At the r²SCAN level, a (110)-oriented Sc4PS4 surface (I4/m, #87) (17.3 Å thick film) shows a specific surface energy of 1.11 J m⁻². At the HSE06 level, a neutral Cu vacancy (site 2 of 3) in Sr2Cu4GeP3 (P-4m2) (40-atom cell, from the pure elements) (remark: doubtful: it includes the strain energy of another functional's geometry) shows a defect formation energy of 1.22 eV. According to GW (G₀W₀@r²SCAN), the (001) surface of PdSnS (P213) (12.2 Å film) has a theoretical direct band gap of 0.897 eV. According to r²SCAN, neutral antisite tin on the silicon sublattice (Sn(Si)) (site 3 of 3) in SnGePbSi5 (Cm, #8) (32-site supercell) has an average DOS within approximately ±0.4 eV of the Fermi level of 0.061 states/eV per atom. According to PET-MAD-S 1.6 (machine-learned potential), ordered Ba0.5Sr1.5PdAg3Ga4 (Fmm2, #42) has an E_form of -0.42 eV/atom. According to BEEF-vdW, a (11-20)-oriented ordered Mg0.25Cd0.25Zn0.5Te surface (R3m, #160) (11.0 Å thick film) has a conduction band minimum below the vacuum level of 3.90 eV. According to PET-MAD-S 1.6 (machine-learned potential), Ga3Al3P2As4 (Pmm2) has a VRH shear modulus G of 42.58 GPa, a polycrystalline Young's modulus (Hill) of 106.2 GPa, a Poisson's ratio ν_H in the Hill approximation of 0.247 and a H_V (empirical estimate) of 6.429 GPa. At the SOGGA11 level, Ti (P6/mmm) shows an average DOS within approximately ±0.4 eV of the Fermi level of 1.179 states/eV per atom. According to HSE06, a neutral missing aluminum atom (v(Al)) in ordered Sc1.5Al0.5N (P63/mmc, #194) (48-site supercell) has an average DOS within approximately ±0.4 eV of the Fermi level of 0.274 states/eV per atom. At the r²SCAN level, a neutral missing oxygen atom (v(O)) (site 1 of 3) in MgO (Ibam, #72) (48-atom supercell, Mg-rich conditions) shows a defect formation energy of 1.11 eV. At the PBEsol+DMFT level, Ta2TiFe3As3 (Amm2) shows a largest paramagnetic-state d-shell local moment at long times of 0.548 Bohr magnetons, a largest unscreened (instantaneous) d-shell local moment of 1.800 Bohr magnetons and a quasiparticle mass enhancement 1/Z of 1.705. At the r²SCAN+D4 level, the (11-20) surface of Ag3Cu (P-6m2) (8.4 Å film) shows an average DOS within approximately ±0.2 eV of the Fermi level of 0.270 states/eV per atom.